When C15H13IN2OS in P-1, triclinic is calculated with r²SCAN+rVV10, the hole effective mass at 9° from the normal to the ac plane is 4.1 mₑ, the effective hole mass along a direction 15° from the a axis is 7.3 mₑ and the effective mass of holes at 14° to the c-axis is 22 mₑ.
When CdUO4 in R-3m is calculated with DFT-r2SCAN, the hole effective mass m_h* in the (001) plane is 1.4 mₑ and the effective hole mass along the crystallographic c axis is 2.3 mₑ.
We ran r²SCAN+rVV10 on C30H48O in P1, triclinic and found that its m_h* (∥ a) is 3.6 mₑ and its hole effective mass at 4° from the normal to the ac plane is 24 mₑ.
When C30H36Br2N2O4 in P-1, triclinic is calculated with r²SCAN+rVV10, the effective hole mass along a direction 3° from the a axis is 1.4 mₑ and the m_h* (2° from b) is 11 mₑ.